Relaxed structures from a DFT study of Rh(cyclo[CCH2CH2CHCHCH2CH2CH])(EtCp) adsorbed on Rh(100)

They can include metastable forms and reference structures, such as a clean host or a free molecule. Learned potentials proposed many of the starting structures, and made any amorphous part.

A slab (C15H20Rh126), relaxed in rev-vdW-DF2 with the first 75 atoms held:
161
Lattice="13.4753 0 0 0 13.4753 0 0 0 27.5" pbc="T T F"
Rh 0 0 6
Rh 2.695 0 6
Rh 5.39 0 6
Rh 8.085 0 6
Rh 10.78 0 6
Rh 0 2.695 6
Rh 2.695 2.695 6
Rh 5.39 2.695 6
Rh 8.085 2.695 6
Rh 10.78 2.695 6
Rh 0 5.39 6
Rh 2.695 5.39 6
Rh 5.39 5.39 6
Rh 8.085 5.39 6
Rh 10.78 5.39 6
Rh 0 8.085 6
Rh 2.695 8.085 6
Rh 5.39 8.085 6
Rh 8.085 8.085 6
Rh 10.78 8.085 6
Rh 0 10.78 6
Rh 2.695 10.78 6
Rh 5.39 10.78 6
Rh 8.085 10.78 6
Rh 10.78 10.78 6
Rh 1.348 1.348 7.906
Rh 4.043 1.348 7.906
Rh 6.738 1.348 7.906
Rh 9.433 1.348 7.906
Rh 12.128 1.348 7.906
Rh 1.348 4.043 7.906
Rh 4.043 4.043 7.906
Rh 6.738 4.043 7.906
Rh 9.433 4.043 7.906
Rh 12.128 4.043 7.906
Rh 1.348 6.738 7.906
Rh 4.043 6.738 7.906
Rh 6.738 6.738 7.906
Rh 9.433 6.738 7.906
Rh 12.128 6.738 7.906
Rh 1.348 9.433 7.906
Rh 4.043 9.433 7.906
Rh 6.738 9.433 7.906
Rh 9.433 9.433 7.906
Rh 12.128 9.433 7.906
Rh 1.348 12.128 7.906
Rh 4.043 12.128 7.906
Rh 6.738 12.128 7.906
Rh 9.433 12.128 7.906
Rh 12.128 12.128 7.906
Rh 0 0 9.811
Rh 2.695 0 9.811
Rh 5.39 0 9.811
Rh 8.085 0 9.811
Rh 10.78 0 9.811
Rh 0 2.695 9.811
Rh 2.695 2.695 9.811
Rh 5.39 2.695 9.811
Rh 8.085 2.695 9.811
Rh 10.78 2.695 9.811
Rh 0 5.39 9.811
Rh 2.695 5.39 9.811
Rh 5.39 5.39 9.811
Rh 8.085 5.39 9.811
Rh 10.78 5.39 9.811
Rh 0 8.085 9.811
Rh 2.695 8.085 9.811
Rh 5.39 8.085 9.811
Rh 8.085 8.085 9.811
Rh 10.78 8.085 9.811
Rh 0 10.78 9.811
Rh 2.695 10.78 9.811
Rh 5.39 10.78 9.811
Rh 8.085 10.78 9.811
Rh 10.78 10.78 9.811
Rh 1.359 1.347 11.715
Rh 4.049 1.349 11.723
Rh 6.734 1.349 11.724
Rh 9.429 1.343 11.728
Rh 12.14 1.342 11.726
Rh 1.345 4.039 11.725
Rh 4.045 4.045 11.725
Rh 6.738 4.042 11.727
Rh 9.43 4.033 11.727
Rh 12.121 4.033 11.729
Rh 4.042 6.738 11.726
Rh 6.737 6.736 11.725
Rh 9.432 6.731 11.731
Rh 12.131 6.732 11.735
Rh 1.34 6.752 11.738
Rh 4.039 9.435 11.726
Rh 6.737 9.431 11.725
Rh 9.435 9.434 11.746
Rh 12.133 9.431 11.738
Rh 1.345 12.127 11.737
Rh 4.044 12.126 11.723
Rh 6.735 12.125 11.726
Rh 9.435 12.109 11.747
Rh 1.339 9.446 11.755
Rh 12.124 12.114 11.759
Rh 8.053 -0.001 13.541
Rh 0.002 5.367 13.539
Rh 10.764 5.364 13.545
Rh 2.721 8.086 13.547
Rh 0.072 0.012 13.566
Rh 2.71 0.007 13.552
Rh 10.722 0.037 13.571
Rh 0.04 2.697 13.565
Rh 2.714 2.698 13.551
Rh 5.394 2.695 13.556
Rh 8.08 2.7 13.552
Rh 10.802 2.67 13.636
Rh 2.699 5.389 13.552
Rh 5.392 5.391 13.555
Rh 8.084 5.389 13.554
Rh 10.783 8.049 13.581
Rh 5.392 8.085 13.556
Rh 8.068 8.078 13.552
Rh 2.713 10.79 13.557
Rh 5.391 10.78 13.559
Rh 8.068 10.775 13.558
Rh 5.383 13.473 13.554
Rh 0.042 8.035 13.703
Rh 10.778 10.715 13.693
Rh 13.447 10.783 13.681
H 13.331 1.962 15.387
C 10.775 0.552 15.538
C 11.141 1.979 15.626
C 11.311 8.301 15.601
C 11.378 9.782 15.571
C 12.831 10.148 15.603
Rh 12.132 12.538 15.587
H 12.7 5.632 15.67
C 0.118 8.896 15.724
C 12.686 7.782 15.752
C 12.529 2.322 16.115
H 1.647 6.346 16.11
H 10.491 7.808 16.14
H 1.14 8.874 16.103
H 9.222 12.621 16.141
H 10.372 2.568 16.165
H 12.641 3.408 16.249
H 10.671 10.316 16.224
H 13.192 10.965 16.296
C 12.961 6.447 16.398
C 9.656 0.104 16.471
H 8.837 0.849 16.499
C 0.904 6.239 16.919
H 12.231 6.316 17.221
H 1.016 5.226 17.334
C 12.856 0.083 17.388
C 12.908 1.596 17.425
H 0.348 13.071 17.557
H 0.454 1.907 17.698
H 1.15 6.961 17.713
C 11.701 12.793 17.693
C 10.319 13.403 17.862
H 11.85 11.797 18.128
H 12.237 1.971 18.22
H 10.398 0.913 18.355
H 9.692 12.769 18.506

A slab (C15H20Rh126), relaxed in rev-vdW-DF2 with the first 75 atoms held:
161
Lattice="13.4753 0 0 0 13.4753 0 0 0 27.5" pbc="T T F"
Rh 0 0 6
Rh 2.695 0 6
Rh 5.39 0 6
Rh 8.085 0 6
Rh 10.78 0 6
Rh 0 2.695 6
Rh 2.695 2.695 6
Rh 5.39 2.695 6
Rh 8.085 2.695 6
Rh 10.78 2.695 6
Rh 0 5.39 6
Rh 2.695 5.39 6
Rh 5.39 5.39 6
Rh 8.085 5.39 6
Rh 10.78 5.39 6
Rh 0 8.085 6
Rh 2.695 8.085 6
Rh 5.39 8.085 6
Rh 8.085 8.085 6
Rh 10.78 8.085 6
Rh 0 10.78 6
Rh 2.695 10.78 6
Rh 5.39 10.78 6
Rh 8.085 10.78 6
Rh 10.78 10.78 6
Rh 1.348 1.348 7.906
Rh 4.043 1.348 7.906
Rh 6.738 1.348 7.906
Rh 9.433 1.348 7.906
Rh 12.128 1.348 7.906
Rh 1.348 4.043 7.906
Rh 4.043 4.043 7.906
Rh 6.738 4.043 7.906
Rh 9.433 4.043 7.906
Rh 12.128 4.043 7.906
Rh 1.348 6.738 7.906
Rh 4.043 6.738 7.906
Rh 6.738 6.738 7.906
Rh 9.433 6.738 7.906
Rh 12.128 6.738 7.906
Rh 1.348 9.433 7.906
Rh 4.043 9.433 7.906
Rh 6.738 9.433 7.906
Rh 9.433 9.433 7.906
Rh 12.128 9.433 7.906
Rh 1.348 12.128 7.906
Rh 4.043 12.128 7.906
Rh 6.738 12.128 7.906
Rh 9.433 12.128 7.906
Rh 12.128 12.128 7.906
Rh 0 0 9.811
Rh 2.695 0 9.811
Rh 5.39 0 9.811
Rh 8.085 0 9.811
Rh 10.78 0 9.811
Rh 0 2.695 9.811
Rh 2.695 2.695 9.811
Rh 5.39 2.695 9.811
Rh 8.085 2.695 9.811
Rh 10.78 2.695 9.811
Rh 0 5.39 9.811
Rh 2.695 5.39 9.811
Rh 5.39 5.39 9.811
Rh 8.085 5.39 9.811
Rh 10.78 5.39 9.811
Rh 0 8.085 9.811
Rh 2.695 8.085 9.811
Rh 5.39 8.085 9.811
Rh 8.085 8.085 9.811
Rh 10.78 8.085 9.811
Rh 0 10.78 9.811
Rh 2.695 10.78 9.811
Rh 5.39 10.78 9.811
Rh 8.085 10.78 9.811
Rh 10.78 10.78 9.811
Rh 4.036 1.347 11.727
Rh 6.735 1.35 11.722
Rh 9.429 1.342 11.738
Rh 12.135 1.347 11.726
Rh 1.338 4.03 11.743
Rh 4.04 4.044 11.726
Rh 6.736 4.045 11.726
Rh 12.131 4.047 11.733
Rh 9.427 4.051 11.73
Rh 1.342 6.743 11.732
Rh 4.042 6.735 11.726
Rh 6.734 6.739 11.727
Rh 9.426 6.741 11.724
Rh 12.124 6.734 11.717
Rh 1.363 9.431 11.723
Rh 4.049 9.433 11.725
Rh 6.739 9.433 11.727
Rh 9.44 9.444 11.741
Rh 12.134 9.441 11.73
Rh 1.346 12.139 11.739
Rh 4.043 12.129 11.721
Rh 6.737 12.129 11.722
Rh 1.337 1.34 11.764
Rh 9.442 12.125 11.75
Rh 12.124 12.14 11.754
Rh 8.067 2.697 13.548
Rh 10.775 5.418 13.55
Rh 13.471 5.405 13.545
Rh 0.034 10.803 13.544
Rh 8.069 10.794 13.545
Rh 5.395 -0.001 13.555
Rh 8.065 0.001 13.554
Rh 10.773 0.031 13.621
Rh 2.722 2.706 13.553
Rh 5.391 2.693 13.556
Rh 10.78 2.713 13.561
Rh 2.694 5.393 13.557
Rh 5.389 5.39 13.556
Rh 8.087 5.389 13.555
Rh 0.032 8.06 13.557
Rh 2.711 8.083 13.553
Rh 5.388 8.086 13.557
Rh 8.066 8.076 13.553
Rh 10.768 8.089 13.603
Rh 2.704 10.772 13.554
Rh 5.388 10.784 13.557
Rh 2.725 13.459 13.563
Rh 13.439 0.001 13.675
Rh 0.019 2.73 13.673
Rh 10.762 10.725 13.672
H 13.166 8.921 15.194
C 10.952 9.287 15.294
C 12.679 0.444 15.643
C 11.261 0.867 15.553
C 11.241 2.342 15.576
C 12.635 2.794 15.673
H 8.855 8.985 15.738
H 2.308 13.355 15.734
C 0.037 1.649 15.76
Rh 12.329 11.164 15.818
C 12.269 9.128 15.878
H 2.04 2.418 15.979
H 10.476 0.328 16.093
H 10.441 2.879 16.1
H 12.897 3.766 16.1
C 9.786 9.264 16.275
H 8.952 11.252 16.261
H 12.948 13.058 16.312
C 1.361 1.706 16.492
C 2.076 0.38 16.705
H 9.959 8.464 17.015
C 9.542 10.627 16.957
H 3.033 0.533 17.223
C 12.545 8.514 17.24
H 12.097 7.505 17.301
H 0.159 8.38 17.32
C 10.782 11.405 17.331
H 1.475 13.14 17.287
H 1.156 2.165 17.48
H 10.609 12.479 17.461
H 8.904 10.477 17.851
C 11.932 10.881 17.951
C 12.053 9.428 18.383
H 12.572 11.593 18.484
H 11.077 9.081 18.761
H 12.753 9.358 19.228

A slab (C15H20Rh126), relaxed in rev-vdW-DF2 with the first 75 atoms held:
161
Lattice="13.4753 0 0 0 13.4753 0 0 0 27.5" pbc="T T F"
Rh 0 0 6
Rh 2.695 0 6
Rh 5.39 0 6
Rh 8.085 0 6
Rh 10.78 0 6
Rh 0 2.695 6
Rh 2.695 2.695 6
Rh 5.39 2.695 6
Rh 8.085 2.695 6
Rh 10.78 2.695 6
Rh 0 5.39 6
Rh 2.695 5.39 6
Rh 5.39 5.39 6
Rh 8.085 5.39 6
Rh 10.78 5.39 6
Rh 0 8.085 6
Rh 2.695 8.085 6
Rh 5.39 8.085 6
Rh 8.085 8.085 6
Rh 10.78 8.085 6
Rh 0 10.78 6
Rh 2.695 10.78 6
Rh 5.39 10.78 6
Rh 8.085 10.78 6
Rh 10.78 10.78 6
Rh 1.348 1.348 7.906
Rh 4.043 1.348 7.906
Rh 6.738 1.348 7.906
Rh 9.433 1.348 7.906
Rh 12.128 1.348 7.906
Rh 1.348 4.043 7.906
Rh 4.043 4.043 7.906
Rh 6.738 4.043 7.906
Rh 9.433 4.043 7.906
Rh 12.128 4.043 7.906
Rh 1.348 6.738 7.906
Rh 4.043 6.738 7.906
Rh 6.738 6.738 7.906
Rh 9.433 6.738 7.906
Rh 12.128 6.738 7.906
Rh 1.348 9.433 7.906
Rh 4.043 9.433 7.906
Rh 6.738 9.433 7.906
Rh 9.433 9.433 7.906
Rh 12.128 9.433 7.906
Rh 1.348 12.128 7.906
Rh 4.043 12.128 7.906
Rh 6.738 12.128 7.906
Rh 9.433 12.128 7.906
Rh 12.128 12.128 7.906
Rh 0 0 9.811
Rh 2.695 0 9.811
Rh 5.39 0 9.811
Rh 8.085 0 9.811
Rh 10.78 0 9.811
Rh 0 2.695 9.811
Rh 2.695 2.695 9.811
Rh 5.39 2.695 9.811
Rh 8.085 2.695 9.811
Rh 10.78 2.695 9.811
Rh 0 5.39 9.811
Rh 2.695 5.39 9.811
Rh 5.39 5.39 9.811
Rh 8.085 5.39 9.811
Rh 10.78 5.39 9.811
Rh 0 8.085 9.811
Rh 2.695 8.085 9.811
Rh 5.39 8.085 9.811
Rh 8.085 8.085 9.811
Rh 10.78 8.085 9.811
Rh 0 10.78 9.811
Rh 2.695 10.78 9.811
Rh 5.39 10.78 9.811
Rh 8.085 10.78 9.811
Rh 10.78 10.78 9.811
Rh 4.039 1.348 11.726
Rh 6.734 1.347 11.723
Rh 12.117 1.35 11.735
Rh 1.336 1.365 11.737
Rh 9.434 1.351 11.729
Rh 1.345 4.048 11.743
Rh 4.045 4.042 11.722
Rh 6.743 4.045 11.727
Rh 4.046 6.741 11.73
Rh 6.741 6.733 11.726
Rh 9.447 6.724 11.742
Rh 1.353 9.425 11.728
Rh 4.048 9.434 11.727
Rh 6.737 9.431 11.726
Rh 9.427 9.424 11.716
Rh 12.122 9.43 11.727
Rh 1.353 12.133 11.714
Rh 4.046 12.131 11.724
Rh 6.734 12.126 11.725
Rh 9.427 12.126 11.715
Rh 12.13 12.126 11.713
Rh 9.445 4.046 11.757
Rh 12.123 4.048 11.754
Rh 1.341 6.726 11.756
Rh 12.136 6.731 11.767
Rh 8.058 2.69 13.543
Rh 0.012 10.814 13.537
Rh 2.705 10.79 13.547
Rh 10.758 10.767 13.534
Rh 10.775 13.419 13.547
Rh 0.01 13.46 13.53
Rh 8.074 13.467 13.548
Rh 2.696 0.003 13.552
Rh 5.387 0.003 13.553
Rh 0.001 2.649 13.637
Rh 2.708 2.696 13.552
Rh 5.386 2.697 13.555
Rh 0.013 5.411 13.63
Rh 2.719 5.383 13.55
Rh 5.394 5.388 13.558
Rh 8.079 5.393 13.559
Rh 2.721 8.092 13.556
Rh 5.401 8.083 13.556
Rh 8.08 8.087 13.55
Rh 10.738 8.097 13.559
Rh 5.393 10.779 13.554
Rh 8.084 10.777 13.553
Rh 10.715 2.596 13.693
Rh 10.804 5.352 13.73
Rh 0.061 8.187 13.658
C 13.023 3.892 15.505
Rh 12.11 6.915 15.525
C 12.837 2.456 15.642
C 11.673 4.542 15.56
H 11.043 0.044 15.708
C 11.39 2.181 15.749
C 10.697 3.442 15.699
C 0.089 8.391 15.67
H 11.173 10.31 15.717
H 0.001 10.564 15.706
H 1.298 6.609 15.934
H 8.751 1.162 16.006
H 0.407 4.371 15.983
H 0.09 1.813 16.147
H 9.689 3.607 16.08
C 13.162 9.691 16.338
C 10.882 0.919 16.399
H 11.582 5.284 16.419
C 0.574 7.279 16.417
H 9.93 8.38 16.387
C 11.644 9.774 16.575
C 10.981 8.423 16.696
C 9.427 0.941 16.852
H 11.544 0.693 17.258
H 0.262 9.816 17.273
H 9.135 13.439 17.261
H 11.42 10.394 17.465
H 9.259 1.702 17.63
C 11.459 7.425 17.566
H 10.739 6.655 17.865
C 0.515 7.182 17.928
H 0.687 6.125 18.192
H 1.347 7.747 18.39
C 12.634 7.638 18.512
H 12.679 8.703 18.788
H 12.444 7.09 19.447

A slab (C15H20Rh126), relaxed in rev-vdW-DF2 with the first 75 atoms held:
161
Lattice="13.4753 0 0 0 13.4753 0 0 0 27.5" pbc="T T F"
Rh 0 0 6
Rh 2.695 0 6
Rh 5.39 0 6
Rh 8.085 0 6
Rh 10.78 0 6
Rh 0 2.695 6
Rh 2.695 2.695 6
Rh 5.39 2.695 6
Rh 8.085 2.695 6
Rh 10.78 2.695 6
Rh 0 5.39 6
Rh 2.695 5.39 6
Rh 5.39 5.39 6
Rh 8.085 5.39 6
Rh 10.78 5.39 6
Rh 0 8.085 6
Rh 2.695 8.085 6
Rh 5.39 8.085 6
Rh 8.085 8.085 6
Rh 10.78 8.085 6
Rh 0 10.78 6
Rh 2.695 10.78 6
Rh 5.39 10.78 6
Rh 8.085 10.78 6
Rh 10.78 10.78 6
Rh 1.348 1.348 7.906
Rh 4.043 1.348 7.906
Rh 6.738 1.348 7.906
Rh 9.433 1.348 7.906
Rh 12.128 1.348 7.906
Rh 1.348 4.043 7.906
Rh 4.043 4.043 7.906
Rh 6.738 4.043 7.906
Rh 9.433 4.043 7.906
Rh 12.128 4.043 7.906
Rh 1.348 6.738 7.906
Rh 4.043 6.738 7.906
Rh 6.738 6.738 7.906
Rh 9.433 6.738 7.906
Rh 12.128 6.738 7.906
Rh 1.348 9.433 7.906
Rh 4.043 9.433 7.906
Rh 6.738 9.433 7.906
Rh 9.433 9.433 7.906
Rh 12.128 9.433 7.906
Rh 1.348 12.128 7.906
Rh 4.043 12.128 7.906
Rh 6.738 12.128 7.906
Rh 9.433 12.128 7.906
Rh 12.128 12.128 7.906
Rh 0 0 9.811
Rh 2.695 0 9.811
Rh 5.39 0 9.811
Rh 8.085 0 9.811
Rh 10.78 0 9.811
Rh 0 2.695 9.811
Rh 2.695 2.695 9.811
Rh 5.39 2.695 9.811
Rh 8.085 2.695 9.811
Rh 10.78 2.695 9.811
Rh 0 5.39 9.811
Rh 2.695 5.39 9.811
Rh 5.39 5.39 9.811
Rh 8.085 5.39 9.811
Rh 10.78 5.39 9.811
Rh 0 8.085 9.811
Rh 2.695 8.085 9.811
Rh 5.39 8.085 9.811
Rh 8.085 8.085 9.811
Rh 10.78 8.085 9.811
Rh 0 10.78 9.811
Rh 2.695 10.78 9.811
Rh 5.39 10.78 9.811
Rh 8.085 10.78 9.811
Rh 10.78 10.78 9.811
Rh 4.04 1.346 11.726
Rh 6.729 1.347 11.721
Rh 1.341 1.357 11.736
Rh 9.435 1.357 11.736
Rh 1.354 4.047 11.72
Rh 4.047 4.043 11.722
Rh 6.737 4.045 11.722
Rh 9.44 4.041 11.733
Rh 12.127 4.03 11.741
Rh 1.342 6.718 11.735
Rh 4.042 6.737 11.728
Rh 6.741 6.738 11.725
Rh 9.442 6.727 11.741
Rh 12.124 6.716 11.75
Rh 1.352 9.426 11.715
Rh 4.046 9.432 11.723
Rh 6.737 9.433 11.719
Rh 9.448 9.448 11.736
Rh 12.133 9.413 11.715
Rh 1.343 12.14 11.74
Rh 4.04 12.13 11.729
Rh 6.732 12.13 11.726
Rh 9.429 12.148 11.729
Rh 12.131 12.127 11.739
Rh 12.125 1.345 11.754
Rh 8.063 0.007 13.549
Rh 2.708 2.698 13.547
Rh 8.063 2.698 13.548
Rh 2.709 5.385 13.547
Rh 8.077 5.389 13.549
Rh 0.014 8.084 13.539
Rh 8.074 8.096 13.543
Rh 0.046 10.73 13.531
Rh 8.064 10.78 13.547
Rh 2.696 0.002 13.556
Rh 5.383 0.003 13.558
Rh 0.04 2.684 13.584
Rh 5.389 2.696 13.554
Rh 10.708 2.695 13.608
Rh 5.393 5.39 13.556
Rh 2.698 8.084 13.551
Rh 5.391 8.084 13.551
Rh 10.775 8.102 13.551
Rh 10.756 10.744 13.588
Rh 2.709 10.775 13.55
Rh 5.387 10.78 13.554
Rh 0.021 5.376 13.67
Rh 10.763 5.392 13.704
Rh 0.003 13.4 13.697
Rh 10.731 13.452 13.678
H 11.607 11.033 15.135
C 11.278 12.194 15.281
Rh 12.207 1.481 15.405
C 12.58 12.886 15.448
C 10.963 4.463 15.741
C 13.325 4.514 15.72
C 11.362 5.853 15.722
C 12.843 5.87 15.661
H 10.671 7.91 15.737
H 8.579 6.418 15.879
C 12.166 3.606 16.003
H 13.415 6.73 16.023
H 9.986 4.16 16.123
H 0.844 4.269 16.098
H 9.413 11.56 16.14
H 9.062 0.426 16.158
C 10.622 6.991 16.386
C 10.287 12.158 16.451
H 0.998 12.96 16.474
C 13.467 12.548 16.637
H 0.104 11.45 16.734
C 9.173 6.717 16.766
C 9.793 0.057 16.905
C 10.814 1.14 17.118
H 12.187 3.381 17.085
H 8.703 7.619 17.185
H 10.354 2.125 17.259
H 11.198 7.276 17.288
H 10.75 11.605 17.288
H 9.096 5.912 17.512
C 12.137 1.003 17.578
H 9.218 13.405 17.844
C 12.852 13.179 17.909
H 12.583 1.883 18.052
H 12.161 12.477 18.398
H 0.177 13.384 18.634
